DFT results

Compound & Symmetry & Case & Method & Remark & Result \\
\hline
tetragonal O₄SiZr & I4₁/amd, no. 141 & Mn_{Si} center, with the pure elements as reservoirs & r2SCAN with HSE06 band edges & not checked against measurements & E_form (EF at midgap) 4.53 eV; most stable charge state with the Fermi level at midgap 0.00 e \\
CH3N(CH2)CH2CH2N(CH3)CH3 adsorbed on Al-terminated Ni2Al3(10-11) & - & - & r2SCAN+rVV10//rev-vdW-DF2 & the same calculation in rev-vdW-DF2 missed its lab check & E_f [CH₄(g)/NH₃(g)/H₂(g) reference] 4.64 eV \\